DFT results

Compound & Symmetry & System & Theory & Remark & Result & experiment \\
\hline
10-cation-layer free-standing (11-20) slab of hexagonal wurtzite ZnO (P63mc) & - & 1 O replaced by 2 F apiece on each surface per 29 Å² cell & PBEsol on r²SCAN+rVV10 geometries & not checked against measurements & specific surface energy (mean of both faces, relative to the crystal and free HF and H2O at 0 K) 0.58 J/m^2; energy relative to the bulk wurtzite (P63mc) phase and free HF and H2O at 0 K 104.9 meV per cation; reaction energy ΔE$_{r}$ of the pristine film with HF, releasing H$_{2}$O, per O replaced by 2 F (negative if favourable) -0.852 eV; magnitude of the vacuum-level offset between the two faces 0.01 eV & - \\
free-standing (001) slab of polar orthorhombic (Pca21) HfO$_{2}$ with 6 cation layers & - & polar axis ∥ c, biaxial strain ε = -1.5%, 1 × (OH⁻ on the +P face, H⁺ on the −P face) added per 25 Å² surface cell & HSE06 on r²SCAN+rVV10 geometries & not checked against measurements & specific surface energy (mean of both faces, relative to the equally strained crystal and free H2O at 0 K) 1.29 J/m^2; energy relative to the bulk monoclinic (P21/c) phase without strain and free H2O at 0 K 438.7 meV per cation; bulk energy difference ΔE (equally strained parent crystal minus unstrained monoclinic P21/c) 98.6 meV per cation & - \\
vacuum-separated ZrO$_{2}$ (100) slab containing 6 cation layers and constructed from the monoclinic structure (space group P21/c) & - & 2 O replaced by 2 F apiece on each surface per 28 Å² cell & PBEsol on r²SCAN+rVV10 geometries & not checked against measurements & specific surface energy (mean of both faces, relative to the crystal and free HF and H2O at 0 K) -0.78 J/m^2; relative energy (references: monoclinic P21/c bulk, free HF and free H$_{2}$O, 0 K) -223.7 meV per cation; reaction energy ΔE$_{r}$ of the pristine film with HF, releasing H$_{2}$O, per O replaced by 2 F (negative if favourable) -2.051 eV; magnitude of the vacuum-level offset between the two faces 0.00 eV & - \\
RuAl & Pm-3m, no. 221 & (401) surface, unreconstructed, vicinal to Al-ended (100), second lowest-energy edge termination in PBEsol at midway chemical potentials, whose least coordinated atom is Al with 8 neighbours, with 0.5 fewer Al atoms per period than the crystal and its terraces would have & PBEsol & not checked against measurements & specific surface energy (chemical potentials midway between the pure elements' limits) 1.84 J/m^2 & - \\
ZrSi$_{2}$ & Cmcm, no. 63 & (010) surface, outer planes as cut: Si/Zr/Si2/Zr at depths of 0.0/0.8/2.9/5.0 Å, axes: 3.7 × 14.8 × 3.7 Å & RPBE//rev-vdW-DF2 & not checked against measurements & specific surface energy 1.58 J/m^2 & - \\
a free-standing (0001) film of 4 cation layers cut from wurtzite (P63mc) AlN & - & 2×2 cell, with 3 × (F⁻ added on the positive face and H⁺ added on the negative face) per 33 Å² cell & HSE06 on r²SCAN+rVV10 geometries & not checked against measurements & specific surface energy (mean of both faces, relative to the crystal and free HF at 0 K) -0.06 J/m^2; formation energy from bulk wurtzite (P63mc) and free HF molecules at 0 K -14.4 meV per cation & - \\
a free-standing (001) film of 6 cation layers cut from θ (C2/m) Al2O3 & - & indexed on a 11.8 × 2.9 × 5.6 Å cell, 2×1 cell, with 3 HF taken up on each face per 34 Å² cell & PBEsol on r²SCAN+rVV10 geometries & not checked against measurements & specific surface energy (mean of both faces, relative to the crystal and free HF at 0 K) -1.02 J/m^2; energy relative to bulk corundum (α phase, R-3c) and isolated HF at 0 K -87.1 meV per cation; energy of the crystal that it was cut from relative to the bulk α (corundum, R-3c) phase 94.7 meV per cation; integral adsorption energy per HF, starting from the uncovered film (negative for exothermic uptake) -2.400 eV & - \\
free-standing TiO$_{2}$ in the rutile structure (P42/mnm, (110) slab, thickness = 6 cation layers) & - & zero adsorbate coverage & HSE06 on r²SCAN+rVV10 geometries & not checked against measurements & specific surface energy (mean of both faces) 0.51 J/m^2; magnitude of the vacuum-level offset between the two faces 0.00 eV & - \\
freestanding Hf$_{0.5}$Zr$_{0.5}$O$_{2}$ membrane with (110) faces and 6 cation layers, derived from the tetragonal P42/nmc polymorph & - & indexing cell: 3.6 × 3.6 × 5.2 Å, cation order: alternating Hf/Zr planes, H$_{2}$O coverage: 4 per 26 Å² cell on each face & HSE06 on r²SCAN+rVV10 geometries & the same calculation in r2SCAN+rVV10 missed its lab check & specific surface energy (mean of both faces, relative to the crystal and free H2O at 0 K) -0.79 J/m^2; integral adsorption energy per H$_{2}$O, starting from the uncovered film (negative for exothermic uptake) -1.065 eV & - \\
a free-standing (01-11) film of 6 cation layers cut from hexagonal (P-3m1) La2O3 & - & indexed on a 3.9 × 3.9 × 6.1 Å cell, 2×1 cell, with 1 H2O taken up on each face per 55 Å² cell & r²SCAN+rVV10 & this method missed its lab check & specific surface energy (mean of both faces, relative to the crystal and free H2O at 0 K) 0.43 J/m^2; integral adsorption energy per H$_{2}$O, starting from the uncovered film (negative for exothermic uptake) -1.716 eV & - \\
VAl$_{3}$ & I4/mmm, no. 139 & (213) surface, outer planes as cut: Al/V/Al/Al at depths of 0.0/0.4/0.7/1.1 Å, axes: 3.8 × 3.8 × 8.3 Å & optB88-vdW//rev-vdW-DF2 & not checked against measurements & specific surface energy (at mid-range chemical potentials) 1.92 J/m^2 & - \\
Ni$_{2}$Si & Pnma, no. 62 & (012) surface, outer planes as cut: Ni/Ni/Ni/Ni at depths of 0.0/0.1/0.5/0.6 Å, axes: 5.0 × 3.7 × 7.0 Å & rev-vdW-DF2 & not checked against measurements & specific surface energy (at mid-range chemical potentials) 2.53 J/m^2; specific surface energy (Si-poor limit) 2.40 J/m^2; specific surface energy (Si-rich limit) 2.66 J/m^2 & - \\
Ir & Fm-3m & (553) surface, unreconstructed, vicinal to (111) & r²SCAN+rVV10 on rescaled PBEsol geometries & not checked against measurements & specific surface energy 3.18 J/m^2 & - \\
Ni2Al3 & P-3m1 & (11-21) surface, outer planes as cut: Ni/Al/Ni/Al at depths of 0.0/0.3/0.5/0.9 Å, axes: 4.0 × 4.0 × 4.9 Å & rev-vdW-DF2 & not checked against measurements & specific surface energy (at mid-range chemical potentials) 2.50 J/m^2; specific surface energy (Al-poor limit) 2.41 J/m^2; specific surface energy (Al-rich limit) 2.60 J/m^2 & - \\
substrate-free cubic CeO$_{2}$ film (Fm-3m fluorite phase, (110) orientation, 8 cation layers) & - & 1 O replaced by 2 Cl apiece on each surface per 42 Å² cell & PBEsol on r²SCAN+rVV10 geometries & not checked against measurements & specific surface energy (mean of both faces, relative to the crystal and free HCl and H2O at 0 K) 0.41 J/m^2; energy relative to the bulk cubic (fluorite, Fm-3m) phase and free HCl and H2O at 0 K 133.4 meV per cation; reaction energy ΔE$_{r}$ of the pristine film with HCl, releasing H$_{2}$O, per O replaced by 2 Cl (negative if favourable) -1.933 eV; magnitude of the vacuum-level offset between the two faces 0.00 eV & - \\
Rh & Fm-3m, no. 225 & (3 -1 1) facet, vicinal to (100), no surface reconstruction & r²SCAN+rVV10 on rescaled PBEsol geometries & not checked against measurements & specific surface energy 3.05 J/m^2 & - \\
(100) slab in vacuum with 9 cation layers cleaved from bulk rock-salt MgO (space group Fm-3m) & - & zero adsorbate coverage & LDA on r²SCAN+rVV10 geometries & not checked against measurements & specific surface energy (mean of both faces) 1.20 J/m^2; energy relative to the bulk rock salt (Fm-3m) phase 145.3 meV per cation; magnitude of the vacuum-level offset between the two faces 0.00 eV & - \\
β-Ga$_{2}$O$_{3}$(001) slab in vacuum (6 cation layers, bulk space group C2/m) & - & indexed on a 12.2 × 3.0 × 5.8 Å cell, 2×1 cell, with 1 × (3 O replaced by 2 N) on each face per 37 Å² cell & r²SCAN+rVV10 & not checked against measurements & specific surface energy (mean of both faces, relative to the crystal and free NH3 and H2O at 0 K) 3.27 J/m^2; energy relative to the bulk β (C2/m) phase and free NH3 and H2O at 0 K 633.1 meV per cation; substitution energy relative to the bare film per 3 O replaced with 2 N, with NH$_{3}$ as reactant and H$_{2}$O as product (negative if favourable) 3.250 eV; magnitude of the vacuum-level offset between the two faces 0.00 eV; ionisation potential shift relative to the clean slab (measured from the bulk valence band maximum, averaged over the two faces) -1.35 eV & - \\
NbAl$_{3}$ & I4/mmm, no. 139 & (103) surface, outer planes as cut: Al/Al/Al/Nb at depths of 0.0/0.6/1.2/1.7 Å, axes: 3.8 × 3.8 × 8.6 Å & RPBE//rev-vdW-DF2 & not checked against measurements & specific surface energy (at mid-range chemical potentials) 1.62 J/m^2 & - \\
free-standing SnO$_{2}$ in the rutile structure (P42/mnm, (100) slab, thickness = 3 cation layers) & - & zero adsorbate coverage & LDA on r²SCAN+rVV10 geometries & not checked against measurements & specific surface energy (mean of both faces) 1.53 J/m^2; energy relative to bulk rutile (P42/mnm) 969.9 meV per cation; magnitude of the vacuum-level offset between the two faces 0.00 eV & - \\
NiSi2 & Fm-3m & (331) surface, outer planes as cut: Ni/Si/Si/Ni at depths of 0.0/0.3/0.9/1.2 Å & RPBE//rev-vdW-DF2 & not checked against measurements & specific surface energy (at mid-range chemical potentials) 1.17 J/m^2 & - \\
Ru & P6$_{3}$/mmc, no. 194 & (40-43) surface, miscut from (10-11), no reconstruction, short first interlayer spacing on the terrace, lowest-energy step-edge termination (PBEsol), minimum coordination number 8 at Ru & PBEsol & not checked against measurements & specific surface energy 3.43 J/m^2 & - \\
Al & Fm-3m & (775) surface, unreconstructed, vicinal to (111) & PBEsol & not checked against measurements & specific surface energy 1.06 J/m^2 & Al (Fm-3m): mean surface energy 0.98 J/m² \\
RhAl & Pm-3m, no. 221 & (111) surface, outer planes as cut: Al/Rh/Al/Rh at depths of 0.0/0.9/1.7/2.6 Å & RPBE//rev-vdW-DF2 & not checked against measurements & specific surface energy (at mid-range chemical potentials) 1.94 J/m^2 & - \\